compound & space group & case & theory & remark & result \\
\hline
4H-SiC & - & O–vacancy defect pair (O$_{\mathrm{C}}$–V$_{\mathrm{Si}}$), in its lowest form at each charge & DFT-r2SCAN & not checked against measurements & lowest principal value of the elastic dipole (positive if it expands the crystal) (charge -1, Fermi level at the valence band top) -5.8 eV; middle principal value of the elastic dipole (positive if it expands the crystal) (charge -1, Fermi level at the valence band top) 1.2 eV; highest principal value of the elastic dipole (positive if it expands the crystal) (charge -1, Fermi level at the valence band top) 4.0 eV \\
HfZrO$_4$ & Pc & Ca interstitial, an ordered alloy, in the lowest form on its migration path & DFT-PBEsol & depends on the cell's size; a rival form or path lies close; not checked against measurements & lowest principal value of the elastic dipole (positive if it expands the crystal) (charge +2, Fermi level at the valence band top) 21.1 eV; middle principal value of the elastic dipole (positive if it expands the crystal) (charge +2, Fermi level at the valence band top) 25.4 eV; highest principal value of the elastic dipole (positive if it expands the crystal) (charge +2, Fermi level at the valence band top) 28.2 eV \\
diamond cubic Si & Fd-3m & Al on Si's site next to In on Si's site, in its lowest form at each charge & DFT-HSE06 & the pair may not be bound & lowest principal value of the elastic dipole (positive if it expands the crystal) (charge -2, Fermi level at the valence band top) 9.7 eV; middle principal value of the elastic dipole (positive if it expands the crystal) (charge -2, Fermi level at the valence band top) 10.3 eV; highest principal value of the elastic dipole (positive if it expands the crystal) (charge -2, Fermi level at the valence band top) 10.3 eV \\
β-Ga$_2$O$_3$ & C2/m & Li–H defect pair (Li$_{\mathrm{Ga}}$–H$_{\mathrm{i}}$), in its lowest form at each charge & DFT-r2SCAN & the supercell may bias an open shell's anisotropy; not checked against measurements & lowest principal value of the elastic dipole (positive if it expands the crystal) (charge +1, Fermi level at the valence band top) -4.1 eV; middle principal value of the elastic dipole (positive if it expands the crystal) (charge +1, Fermi level at the valence band top) 3.9 eV; highest principal value of the elastic dipole (positive if it expands the crystal) (charge +1, Fermi level at the valence band top) 9.6 eV \\
HfO$_2$ & Pca2$_1$ & C–C defect pair (C$_{\mathrm{O}}$–C$_{\mathrm{O}}$), in its lowest form at each charge & DD-r²SCAN & not checked against measurements & lowest principal value of the elastic dipole (positive if it expands the crystal) (charge +2, Fermi level at the valence band top) -0.4 eV; middle principal value of the elastic dipole (positive if it expands the crystal) (charge +2, Fermi level at the valence band top) 12.2 eV; highest principal value of the elastic dipole (positive if it expands the crystal) (charge +2, Fermi level at the valence band top) 26.5 eV \\
α-Al$_2$O$_3$ & R$\bar{3}$c & Cd atom occupying an Al lattice site, in its lowest form at each charge & HSEsol & the supercell may bias an open shell's anisotropy; not checked against measurements & lowest principal value of the elastic dipole (positive if it expands the crystal) (charge +1, Fermi level at the valence band top) 14.6 eV; middle principal value of the elastic dipole (positive if it expands the crystal) (charge +1, Fermi level at the valence band top) 14.6 eV; highest principal value of the elastic dipole (positive if it expands the crystal) (charge +1, Fermi level at the valence band top) 20.4 eV \\
MgO & - & B–F defect pair (B$_{\mathrm{Mg}}$–F$_{\mathrm{O}}$), in its lowest form at each charge & DD-r²SCAN & not checked against measurements & lowest principal value of the elastic dipole (positive if it expands the crystal) (charge +2, Fermi level at the valence band top) 2.1 eV; middle principal value of the elastic dipole (positive if it expands the crystal) (charge +2, Fermi level at the valence band top) 4.0 eV; highest principal value of the elastic dipole (positive if it expands the crystal) (charge +2, Fermi level at the valence band top) 9.8 eV \\
hcp Co & P63/mmc & Cu on Co's site next to a vacancy of Co, in the lowest form on its migration path & RPBE & a rival form or path lies close; this method missed its lab check & lowest principal value of the elastic dipole (positive if it expands the crystal) -2.9 eV; middle principal value of the elastic dipole (positive if it expands the crystal) -2.2 eV; highest principal value of the elastic dipole (positive if it expands the crystal) -1.9 eV \\